Calculations on [Ag(S2O3)2]³⁻ in aqueous solution (linear, singlet, ligand bound by 2 S; ligand, in any protonation state: thiosulfate) with B3LYP-D4/C-PCM with 12 explicit outer waters yield a mean coordination bond length ⟨Ag–S_lig⟩ of 2.401 Å, a hydrogen-bond number NHB (donor: solute, acceptor: outer waters) of 0.00 and a number of hydrogen bonds accepted from outer-sphere water molecules of 11.